DFT results

(110) tetragonal NiAlS2 surface (I-42d, no. 122), 7.3 Å film by DFT-HSE06 -> ionization energy 6.6 eV
orthorhombic MgB4 (Pnma, no. 62), S dopant on a B site (6-fold site), 1 in 32 by DFT-PBEsol -> calculated widest gap near the Fermi level 0.229 eV, calculated gap between filled and empty levels 0.000 eV
(0001) rhombohedral Ag8Cu surface (R-3, no. 148), 6.9 Å film by DFT-HSE06 (remark: doubtful: it includes the strain energy of another functional's geometry) -> surface energy 0.8 J/m²
orthorhombic Ba6Au3As2P (Immm, no. 71) by DFT-PBEsol -> volume 30 Å³ per atom
rhombohedral La3ScO (R-3m, no. 166), N dopant on an O site, 1 in 7 by SevenNet-l3i5 (machine-learned potential) -> substitution energy 3.2 eV
Ti3Ni2Au3 (P-62m), Hf substituting for Ti, 1 in 9 by optB88-vdW (remark: doubtful: it includes the strain energy of another functional's geometry) -> substitution energy -0.4 eV
Fe6Co (R-3m), (0001) surface, 5.7 Å film by PBEsol+SOC -> surface energy 3.1 J/m²
Ti5Ga11 (P4mm) by DFT-PBEsol -> formation energy -0.5 eV per atom
(100) tetragonal Au5Ag4 surface (I4/mmm, no. 139), 4.3 Å film by DFT-r2SCAN (remark: doubtful) -> work function 4.9 eV
rhombohedral Ba2AuO2Br (R-3m, no. 166), S dopant on a Br site, 1 in 4 by SevenNet-0 (machine-learned potential) -> substitution energy 1.7 eV
monoclinic Ti3Co2Pd2As4 (Pm, no. 6), Ir dopant on a Pd site (10-fold site), 1 in 6 by DFT (LDA) -> density of states within about 0.4 eV of the Fermi level 0.703 states/eV per atom
monoclinic CsRbTe3 (Cc, no. 9), neutral vacant Te site (site 3 of 3), 30-atom cell, from the pure elements by DFT-r2SCAN (remark: doubtful: it includes the strain energy of another functional's geometry) -> formation energy 0.6 eV
MgFe6Ge6 (P6/mmm), (10-11) surface, 3.8 Å film by DFT-PBEsol -> magnetic moment 0.7 μB per atom
trigonal InGaAlSb3 (P3m1, no. 156), Si dopant on an Al site (site 2 of 2), 12.5% Si by DFT-r2SCAN -> lattice constant a 4.462 Å, lattice constant c 21.72 Å, change in volume per atom 0.302 %
La8SiGeP4Se2 (P-1) by PET-MAD-S 1.6 (machine-learned potential) -> volume 29 Å³ per atom
Pd2Au8Ag, (110)-oriented film, about 8 Å thick (on the ordered crystal's own axes), with Cu for the outermost Au by DFT-r2SCAN -> density of states within about 0.2 eV of the Fermi level 0.302 states/eV per atom
triclinic CuAg3Ge2S6 (P1, no. 1) by DFT-HSE06 -> volume 21 Å³ per atom
tetragonal ZrSnSe2S2 (P-4, no. 81), neutral antisite Se on the Sn sublattice (next to 4 Se), 24-atom cell, from the pure elements by DFT-r2SCAN -> formation energy 2.6 eV
(100) tetragonal TaAsO5 surface (P4/n, no. 85), 10.0 Å film by DFT-HSE06 -> electron affinity 4.8 eV
NbCo4Ni (F-43m), neutral Ni-on-Co antisite, 24-atom cell by DFT-HSE06 -> density of states within about 0.4 eV of the Fermi level 0.404 states/eV per atom, spin polarisation near the Fermi level -31.51 %, net spin moment of the cell 26.61 μB, largest spin moment on one atom 2.148 μB
(010) orthorhombic LiSrAs surface (Pnma, no. 62), 6.7 Å film by DFT-HSE06 -> calculated smallest direct gap 1.609 eV
trigonal Pt2Al3 (P-3m1, no. 164), Li dopant on a Pt site, 1 in 12 by DFT-PBEsol -> density of states within about 0.4 eV of the Fermi level 0.206 states/eV per atom
tetragonal Sc2ZrGa9 (P4/mmm, no. 123), neutral B interstitial, 48-atom cell by DFT-r2SCAN -> density of states within about 0.4 eV of the Fermi level 0.340 states/eV per atom
monoclinic Y3Sc4AlN8 (P2, no. 3) by r2SCANh -> calculated widest gap near the Fermi level 1.150 eV, calculated gap between filled and empty levels 1.150 eV
monoclinic Tl2CSe3 (C2/c, no. 15) by DFT-r2SCAN (remark: doubtful) -> electron effective mass 1.28 electron masses
rhombohedral Ta3W2Mo3 (R-3m, no. 166), neutral B interstitial, 32-atom cell by DFT-r2SCAN -> largest shift of a host atom 0.430 Å
(101) tetragonal Ti5PdSb2 surface (I4/mcm, no. 140), 11.5 Å film by DFT-HSE06 -> work function 3.8 eV
monoclinic Hf4Zr2CN5 (C2/m, no. 12) by PET-OMat-S (machine-learned potential) -> bulk modulus 244 GPa
rhombohedral Ba6AgN (R-3, no. 148), neutral H interstitial, 32-atom cell by DFT-r2SCAN -> density of states within about 0.4 eV of the Fermi level 1.009 states/eV per atom
(100) orthorhombic CuCN2 surface (Cmcm, no. 63), 5.9 Å film by PBEsol+DMFT -> calculated band gap 0.0 eV
orthorhombic NbTe5 (Cmcm, no. 63), freestanding sheet, 1 layer by SCAN+rVV10 (remark: doubtful: it includes the strain energy of another functional's geometry) -> formation energy -0.2 eV per atom
(001) scheelite-type LuPO4 surface, 13.7 Å film by DFT (LDA) (remark: doubtful: it includes the strain energy of another functional's geometry) -> surface energy 1.1 J/m²